First-principles data

ωB97M-V//ωB97X-D3(BJ) run on gas-phase dissociation CHF2CHF2⁻ (in loosely held pieces) → CHF2CHF⁻ (as loosely held pieces) + F, parent molecule: 1,1,2,2-tetrafluoroethane (remark: not checked against measurements; the ion is at best metastable) finished: dissociation energy at 0 K = 2.71 eV
ωB97M-V//ωB97X-D3(BJ) run on anion dissociation (SiH₃(SH)⁻ → SiH₂(SH) + H⁻, gas phase) (remark: not checked against measurements; the ion is at best metastable) finished: dissociation energy at 0 K = 2.52 eV